Simulation summary

1. KNbO<sub>3</sub> (potassium metaniobate) (Pm), neutral vacancy on the O sublattice (6-fold site), 30-atom supercell, referenced to the pure elements: RPBE (remark: doubtful: it includes the strain energy of another functional's geometry) defect formation energy 3.90 eV